SiH<sub>3</sub>Cl_ad → SiH<sub>2</sub>Cl_ad + H_ad on RhSi(011) (MnP-type, Si-terminated, axes b < a < c); harmonic transition-state theory on r2SCAN+rVV10//rev-vdW-DF2 (remark: the same calculation in rev-vdW-DF2 missed its lab check on barriers); log10 of the forward rate constant in s⁻¹ at 200 °C 10.5; log10 of the forward rate constant in s⁻¹ at 300 °C 10.9; log10 of the forward rate constant in s⁻¹ at 400 °C 11.1; log10 k<sub>b</sub> (s⁻¹ per site, unit coverages) at 300 °C 1.2; log10 of the fraction of gas-phase collisions with the surface that lead to reaction at 300 °C -0.1